Simulation summary

Within DD-RSH-CAM, an O vacancy defect in monoclinic NbLi5O5 in C2/m (site 4i at 0.16 0 0.82) (remark: further charges may be stable) is found to have a (+2/+1) charge transition level above the VBM of 5.09 eV, a (+2/+1) charge transition level below the CBM of 1.27 eV, a (+1/0) charge transition level above the VBM of 5.49 eV and a donor ionization energy (+1/0) of 0.86 eV.
Within r²SCAN+rVV10, the (0001) facet of trigonal Y2C (yttrium hypocarbide) in P-3m1 (outermost layer Y, subsurface C) is found to have a work of cleavage of 108.6 meV/Å² and a half the trace of the surface stress tensor (tensile positive) of 0.1 N/m.
Within r²SCAN+rVV10 with HSE06 band edges, Al at the Zn position in tetragonal ZnBr2 (zinc(II) bromide) in I41/acd (in the growth that favours it most) is found to have a defect formation energy of the +1 charge state for EF at the valence band edge of -2.21 eV, a defect formation energy of the 0 charge state for EF at the valence band edge of 1.96 eV and a defect formation energy of the -1 charge state for EF at the valence band edge of 4.99 eV.
O migration by the vacancy mechanism in Sc2O3 (bixbyite, charge +2) was studied in HSE06 (remark: not checked against measurements), where its migration barrier for the second-shortest hop (2.74 Å) equals 1.16 eV.